Crystal, Method, W spin magnetic moment m_s [μ_B]
gamma-tungsten oxide (W18O49), revTPSS, 0.00